DFT results

Sc_In in bixbyite In2O3 (Ia-3) (In(C2) site, q = +2, without phonon-carrier scattering, n_def = 1e20 cm⁻³) was studied in PBEsol (partly with r2SCAN force constants) + T-matrix and Boltzmann transport (remark: the same calculation in r2SCAN missed its lab check on dopants that give free carriers; the defect's scattering is probably a little low), where its lattice thermal conductivity reduction at 300 K equals 12 % and its additional thermal resistivity at 300 K equals 11 m K/kW.

Within HSE06 (partly with r2SCAN force constants) + T-matrix and Boltzmann transport, interstitial As in 4H-SiC (P63mc) (4H polytype, neutral, 1 unpaired electron, 1e20 defects/cm³, averaged over directions) (remark: the same calculation in r2SCAN missed its lab check; leaves out scattering by the defect's spin or reorientation; from a small supercell, whose images affect the defect strongly) is found to have a lattice thermal conductivity reduction at 300 K of 69 % and an additional thermal resistivity at 300 K of 4.8 m K/kW.

B_i in zincblende GaAs (F-43m) (N_defect = 1e20 cm^-3, charge state -1, free-carrier scattering omitted) was studied in PBEsol (partly with r2SCAN force constants) + T-matrix and Boltzmann transport (remark: the same calculation in r2SCAN missed its lab check on dopants that give free carriers; the defect's scattering is probably a little low; from a small supercell, whose images affect the defect strongly), where its lattice thermal conductivity reduction at 300 K equals 63 % and its additional thermal resistivity at 300 K equals 48 m K/kW.